Simulation summary

SiH4 adsorbed on fluorinated MgO(111), with 13.1 bridging F per nm², coverage 1.09 per nm², intact by r2SCAN+rVV10 (remark: not checked against measurements) -> E_ad (negative values indicate attraction to the surface) -0.16 eV
RuCpEt(CO)2 adsorbed on Si(100)-(2×1), with one Cl on each dimer atom, not dissociated, surface concentration 0.85E14 cm-2 by ωB97M-V//r2SCAN+rVV10 (remark: not checked against measurements) -> E_ad (negative values indicate attraction to the surface) -0.55 eV
GaMe3 adsorbed on TiN(111), with a full layer of O in the places of the next N, not dissociated, surface concentration 1.08E14 cm-2 by vdW-DF2 (remark: not checked against measurements; an idealized termination; at best metastable, as a reacted form is lower in r2SCAN+rVV10) -> E_ad (negative values indicate attraction to the surface) -0.53 eV
SiBr3CH3 on the Si/Ti-terminated C54 TiSi2(131) surface (a < b < c setting) by optB88-vdW//rev-vdW-DF2 (remark: the same calculation in rev-vdW-DF2 missed its lab check) -> adsorption energy, with more negative values meaning stronger binding -1.25 eV, formation energy referenced to gas-phase CH4, SiH4, HBr and H2 -3.57 eV